Calculated properties

[HSE06 ΔSCF] Al2O3 layer on the (001) surface of silicon, Al atom (bonded to 4 O at 1.71 to 1.86 Å; 4.5 Å from the defect's centre; 3.2 Å into the amorphous Al2O3 from the interface) at a Si dangling bond (backed by two Si and one O) (charge 0; spin moment 1 μB; 0.6 Å into the Si from the interface) in a stack (remark: atoms' shifts narrowly missed their lab check; one small model of the interface; the mean of any spin-split line; the frozen core made Al's shifts 12% off in test molecules): core-level Al 2p binding-energy shift (relative to the same atom without the defect) = -0.03 eV
[HSE06 ΔSCF] amorphous SiO2 capped with amorphous Al2O3, Al atom (bonded to 3 O at 1.74 to 1.82 Å and 2 Al at 2.54 to 2.84 Å; 1.5 Å from the defect's centre; 4.3 Å into the amorphous Al2O3 from the interface) at an O vacancy (charge 0; 3.7 Å into the amorphous Al2O3 from the interface) in a stack (remark: atoms' shifts narrowly missed their lab check; one small model of the interface; the frozen core made Al's shifts 12% off in test molecules): core-level Al 2p binding-energy shift (relative to the mean line inside the amorphous Al2O3 without the defect) = -1.46 eV